Computed values

N/Ti-terminated TiN(100) with adsorbed O2; rev-vdW-DF2 (remark: this method missed its lab check on binding energies); harmonic Gibbs free energy of adsorption at 10 Pa and 200 °C: -1.78 eV; harmonic Gibbs free energy of adsorption at 10 Pa and 300 °C: -1.53 eV; harmonic Gibbs free energy of adsorption at 10 Pa and 400 °C: -1.27 eV
Ga-Zn-O in the amorphous phase (Ga:Zn at. ratio 1:2), Ga atom (with a share of the trapped electrons; neighbours O at 1.88, 1.89 and 1.96 Å; nearest metal Zn at 2.46 Å; 2.29 Å from the defect) at interstitial H (charge -1; as a hydroxyl; nearest metals Ga at 2.3 Å, Zn at 2.3 Å, Zn at 2.4 Å, Zn at 2.6 Å and Zn at 2.7 Å); HSE06 on r2SCAN geometries (remark: such values missed their lab check; a learned potential made the glass; metals trap two of the electrons, and in HSE06 such forms are almost never as stable as charge +1; includes a lasting rearrangement of the glass); C_Q(⁷¹Ga): -21.9 MHz; EFG tensor asymmetry: 0.81
antipolar orthorhombic (Pbca) HfO2 doped with 3.12 cat.% Sr, charge-compensated by oxygen vacancies on 1.56% of the O sites, film constrained in plane to the (111) net of the polar phase, biaxially strained by +3%, own lowest-energy orientation, alloy modeled by one Hf31SrO63 SQS; r²SCAN (remark: not checked against measurements); shortest pseudocubic lattice parameter: 5.105 Å; intermediate pseudocubic lattice parameter: 5.140 Å; longest cell edge in the pseudocubic setting: 5.310 Å
gaseous Mo(CO)2(NH3)⁻, doublet, anion of: amminedicarbonylmolybdenum; ωB97X-D3(BJ); Hirshfeld charge on Mo: -0.24 e; Hirshfeld charge q(CO) of each carbonyl ligand: -0.45 e; partial charge carried by the NH₃ ligand in the Hirshfeld scheme: 0.14 e; integrated spin density on the Mo atom (Hirshfeld partitioning): 0.86; Hirshfeld α − β electron population per carbonyl ligand: 0.01; NH3 Hirshfeld spin population: 0.12